Calculated properties

Task: estimate the PBEsol ΔSCF on r²SCAN+rVV10 geometries result for an O atom (bonded to C, and to Al of the surface) of intact adsorbed EtCOOH on bare α-Al2O3 (0001) substrate (at a coverage of 0.73/nm²) (remark: not checked against measurements; at best metastable, as a reacted form is lower; less sure, as electrons probably drifted into a level that the hole pulls down).
Answer: core-level O 1s binding-energy shift (relative to O bonded to C in gaseous EtCOOH) 1.24 eV

Q: What does r²SCAN on r²SCAN+rVV10 geometries give for a surface As atom (bonded to 3 In; level with the surface's top heavy atom; one of 6 alike) of pristine InAs(110)?
A: The Bader charge of As (ground state) is -0.66 e and the Bader charge of As (with the core hole, counting its charge) is -0.71 e.